Calculated properties

1. Ag monomer on bare GaN(10-10): HSE06//r2SCAN+rVV10 (remark: the same calculation in r2SCAN+rVV10 missed its lab check on barriers) hopping diffusion barrier in the easiest direction 0.408 eV, hopping diffusion barrier in the second easiest direction 0.564 eV
2. single adsorbed Mo atom on Mo(110) surface-alloyed with Cu to 25% of the top layer: r2SCAN+rVV10 (remark: not checked against measurements; the added element's arrangement is assumed) hopping diffusion barrier in the easiest direction 0.897 eV, barrier for exchange with a surface atom 1.130 eV
3. one adsorbed Ru atom on an Rh(110) substrate: PBEsol (remark: the same calculation in r2SCAN+rVV10 missed its lab check on barriers; functionals disagree on its spin) hopping diffusion barrier in the easiest direction 0.539 eV, hopping diffusion barrier in the second easiest direction 1.778 eV, barrier for exchange with a surface atom 0.709 eV
4. a single C adatom on bare TiN(111), ending in Ti: r2SCAN+rVV10 (remark: this method missed its lab check on barriers; the program warned about an electronic state; the slab's magnetism may be an artefact) hopping diffusion barrier in the easiest direction 0.961 eV
5. isolated Mo adatom on Cu(111) with 25% Zr in the top layer: PBEsol (remark: not checked against measurements; the added element's arrangement is assumed) hopping diffusion barrier in the easiest direction 0.063 eV
6. Mo monomer on a monolayer of Pt strained pseudomorphically to W(110): r2SCAN+rVV10 (remark: not checked against measurements; functionals disagree on its spin; the added element's arrangement is assumed) hopping diffusion barrier in the easiest direction 0.495 eV
7. isolated Au adatom on 2 ML of pseudomorphic Au on Ru(0001): PBEsol (remark: not checked against measurements; the adatom is metastable, as it's lower once it enters or rearranges the surface; the added element's arrangement is assumed) hopping diffusion barrier in the easiest direction 0.057 eV
8. a single Mg adatom on Co(0001): RPBE (remark: the same calculation in r2SCAN+rVV10 missed its lab check on barriers) hopping diffusion barrier in the easiest direction 0.030 eV